Calculated properties

r2SCAN meta-GGA predicts that the neutral V_{B} defect in Ga2BAs3 [P3m1] (supercell size: 24 atoms) has a computed E_LUMO − E_HOMO of 0.000 eV.
HSE06@PBE gives the N_{O} defect (site 3 of 3) in ditantalum pentoxide (Ta2O5) [Cmmm] (on 1 of 20 sublattice sites) a computed E_LUMO − E_HOMO of 2.482 eV, a net spin magnetisation per cell of 1 μB and a largest local spin magnetic moment μ_spin of 0.248 μB.